DFT results

Within r²SCAN, a (0001)-oriented hexagonal La₂Zn₆Ge₃ surface in P6̄2m, hexagonal (terminated by Zn₃Ge₃ over La₂Zn₃) is found to have a work function φ of 4.85 eV.
a (1 0 0)-oriented cubic Li₂PtSb surface in F4̄3m, cubic (terminated by a half layer of LiSb over LiPt) was studied in r²SCAN, where its mean in-plane tensile surface stress equals 0.9 N/m.
a (3 1 1̄)-oriented monoclinic Bi₄FeS₇ surface in C2/m, monoclinic (terminated by S over Bi) was studied in r²SCAN, where its computed band gap energy at the crystal face equals 0.63 eV.
Within r²SCAN, a (0 1 1)-oriented monoclinic LaP₇ surface in P2₁/c, monoclinic (terminated by P (out of LaP₂) over a half layer of P, 2 P, LaP (out of LaP₂) and 2 P) is found to have a surface energy per unit area of 0.69 J m⁻².
a (1 0 0)-oriented orthorhombic Ba₄In₆O₁₃ surface in Iba2, orthorhombic (terminated by a half layer of O over O, from the bulk band edges) was studied in HSE06, where its ionization potential equals 5.97 eV.
Within HSE06, a (2 1 0)-oriented cubic ordered Mg₀.₇₅Zn₀.₂₅O surface in P4̄3m, cubic (terminated by a half layer of Mg over a half layer of O, Mg (out of MgZn) and 2 O, from the bulk band edges) is found to have an electron affinity (EA) of 2.08 eV.
Within r²SCAN, a (1 0 1)-oriented tetragonal DyNi₂Ge₂ surface in I4/mmm, tetragonal (terminated by Ni over Ge) is found to have a work function φ of 4.84 eV.
Within r²SCAN, a (1 1 0)-oriented Heusler ScNi₂In surface (terminated by ScNi₂In over ScNi₂In) is found to have a vertical relaxation of surface scandium (negative towards the centre of the slab) of 0.01 Å, a vertical relaxation of surface nickel (negative towards the centre of the slab) of -0.20 Å and a vertical relaxation of surface indium (negative towards the centre of the slab) of 0.14 Å.
Within r2SCAN with HSE06 band edges, a Mg-on-Lu substitution in X1-lutetium monosilicate (site multiplicity 4, Wyckoff letter e, coordinates 0.03 0.12 0.23) (remark: further charges may be stable) is found to have a PL FWHM (300 K, electron capture, initial charge 0) of 0.74 eV.
cubic ZrVF₆ in Fm3̄m, cubic was studied in r2SCAN+U, where its net magnetic moment μ equals 0.00 μ_B/atom.
Within r2SCAN+U, a neutral Mn vacancy in MnPO4 in Pnma (Mn-rich) is found to have a formation enthalpy of 9.25 eV.
The (100) surface of Ag2Cu(NO3)4 in P-1 (ending in 2 O (out of NO3) over NO, half a plane of O and N, from the bulk band edges) was studied in r²SCAN, where its electron affinity (EA) equals 5.67 eV.